We ran DFT (r2SCAN) on Sr<sub>2</sub>Zn<sub>3</sub>Ga [Cm, No. 8] and found that its shear modulus is 23.0 GPa, its Young's modulus (Y) is 57.8 GPa, its ν is 0.26, its volumetric mass density is 5.17 g/cm³, its inverse volume compressibility is 38.6 GPa and its universal anisotropy index A^U is 0.50.
When BaSr<sub>2</sub>CaAg [P4/mmm, No. 123] is calculated with DFT (r2SCAN), the shear modulus is 9.8 GPa, the Young's modulus (Y) is 24.6 GPa, the ν is 0.26, the volumetric mass density is 3.17 g/cm³, the inverse volume compressibility is 17.0 GPa and the universal anisotropy index A^U is 0.17.
When Cu2ZnSiSe2S2 [C2] is calculated with DFT (r2SCAN), the shear modulus is 34.7 GPa, the Young's modulus (Y) is 90.9 GPa, the ν is 0.31, the volumetric mass density is 4.73 g/cm³, the inverse volume compressibility is 79.6 GPa and the universal anisotropy index A^U is 0.75.
When Ti<sub>4</sub>Ni<sub>3</sub>Pd<sub>2</sub> [C2/m, No. 12] is calculated with DFT (r2SCAN), the shear modulus is 51.7 GPa, the Young's modulus (Y) is 141 GPa, the ν is 0.36, the volumetric mass density is 7.72 g/cm³, the inverse volume compressibility is 169 GPa and the universal anisotropy index A^U is 1.5.